Formula; Symmetry; System; Theory; Remark; Result; experiment
C24H12Cl6; P-1, #2; -; DD-RSH-CAM; -; calculated band gap 3.12 eV; -
hexagonal Fe3Ge; -; moments aligned ↑↑↓↓; GGA-PBEsol; -; mean distance to the nearest neighbour 2.481 Å; -
intermetallic PtPdPb4; P4/mmm, #123; -; PET-OMat-S (machine-learned potential); without LO-TO splitting; highest zone-center phonon frequency 109 cm⁻¹; -
FeCo2Ge (iron cobalt germanide); P4/mmm, #123; (001) plane strained biaxially by +1.6%; WC; -; net magnetic moment 1.33 μB per atom; unstrained FeCo2Ge (L2_1, Fm-3m): saturation moment per atom 1.43 μB